The recoil ejection of OH from the surface of initially bare amorphous HfO2 surface modified by 2.5 added HF per nm² (individual trajectory after a 8.592 eV surface-normal kick toward the vacuum on OH as a whole, linked to the slab by 3 O–Hf bonds, its O located 1.76 Å below the uppermost atom, 1.19 nm² cell at 0 K) was studied in r2SCAN molecular dynamics (remark: a learned potential made the glass), where its restoring force on OH at 5.58 fs equals 3.60 eV/Å, its restoring force on OH at 11.76 fs equals 4.00 eV/Å, its restoring force on OH at 19.24 fs equals 2.91 eV/Å, its restoring force on OH at 27.98 fs equals 1.83 eV/Å, its restoring force on OH at 36.98 fs equals 0.90 eV/Å and its restoring force on OH at 48.85 fs equals 0.44 eV/Å.